Calculated properties

## F⁻-assisted aqueous H₂O₂ oxidation of Si-H in the SiH₂(SiH₃)-H model cluster of silicon, 3 further explicit waters, etchant at 1 mol/L, its parts already together, an alternative to the lowest path found, multistep oxidation
DLPNO-CCSD(T)/CBS//B3LYP-D4 plus ωB97M-V/SMD solvation results
remark: this method missed its lab check
activation free energy at 25 °C (largest rise from the reactants or any earlier minimum): 127.0 kJ mol⁻¹